When tetragonal Sc₂FeAgC in P4/mmm, #123 is calculated with r2SCAN, the ε_2^inter(3 eV) is 8.8 and the ε_2^inter(5 eV) is 6.4.

We ran r2SCAN on monoclinic HfPd₅ in C2/m, #12 and found that its ε_2^inter(0.5 eV) is 39, its ε_2^inter(0.75 eV) is 38, its ε_2^inter(1 eV) is 35, its ε_2^inter(1.25 eV) is 31, its ε_2^inter(1.5 eV) is 28 and its ε_2^inter(2 eV) is 23.

We ran r2SCAN on tetragonal FeNi₉Ge₂ in P4/mmm, #123 and found that its ε_2^inter(0.5 eV) is 53, its ε_2^inter(0.75 eV) is 77, its ε_2^inter(1 eV) is 77, its ε_2^inter(1.25 eV) is 68, its ε_2^inter(1.5 eV) is 47 and its ε_2^inter(2 eV) is 28.

We ran r2SCAN on orthorhombic Sc₂GaAl₃ in Fmmm, #69 and found that its ε_2^inter(3 eV) is 19 and its ε_2^inter(5 eV) is 9.4.

When cubic MgVCoRu in F-43m, #216 is calculated with r2SCAN, the ε_2^inter(0.5 eV) is 57, the ε_2^inter(0.75 eV) is 44, the ε_2^inter(1 eV) is 39, the ε_2^inter(1.25 eV) is 38, the ε_2^inter(1.5 eV) is 39 and the ε_2^inter(2 eV) is 46.

We ran r2SCAN on hexagonal Ca₂Mg₃Zn in P6₃/mmc, #194 and found that its ε_2^inter(0.5 eV) is 73, its ε_2^inter(0.75 eV) is 65, its ε_2^inter(1 eV) is 49, its ε_2^inter(1.25 eV) is 32, its ε_2^inter(1.5 eV) is 24 and its ε_2^inter(2 eV) is 9.3.

When cubic MnAgAu₂ in Fm-3m, #225 is calculated with r2SCAN, the ε_2^inter(0.5 eV) is 95, the ε_2^inter(0.75 eV) is 87, the ε_2^inter(1 eV) is 45, the ε_2^inter(1.25 eV) is 19, the ε_2^inter(1.5 eV) is 14 and the ε_2^inter(2 eV) is 14.

We ran r2SCAN on rhombohedral Sc₂Co₃Pt in R-3m, #166 and found that its ε_2^inter(3 eV) is 14 and its ε_2^inter(5 eV) is 8.1.

When Ba2BiO4 in I4/mmm is calculated with r2SCAN, the ε_2^inter(3 eV) is 1.6 and the ε_2^inter(5 eV) is 3.7.

When hexagonal DyAuSn in P6₃mc, #186 is calculated with r2SCAN, the ε_2^inter(0.5 eV) is 0.69, the ε_2^inter(0.75 eV) is 6.7, the ε_2^inter(1 eV) is 19, the ε_2^inter(1.25 eV) is 15, the ε_2^inter(1.5 eV) is 14 and the ε_2^inter(2 eV) is 31.

When monoclinic Sc₆SnSi₂Se₃ in C2/m, #12 is calculated with r2SCAN, the ε_2^inter(0.5 eV) is 21, the ε_2^inter(0.75 eV) is 17, the ε_2^inter(1 eV) is 17, the ε_2^inter(1.25 eV) is 18, the ε_2^inter(1.5 eV) is 18 and the ε_2^inter(2 eV) is 13.

When orthorhombic Sr₃Au₃Zn₂ in Cmcm, #63 is calculated with r2SCAN, the ε_2^inter(3 eV) is 5.8 and the ε_2^inter(5 eV) is 5.1.